DFT results

Crystal & Space group & Case & Method & Mean linear-response U [eV] & Average metal–ligand intersite Hubbard V from linear response [eV] & d-orbital contribution to the valence band maximum from PBEsol+U+V [%] \\
\hline
Cs$_2$MnO$_4$ (cesium manganate) & Pnma, no. 62 & element: Mn & PBEsol+U+V & 6.88 & 1.98 & 23 \\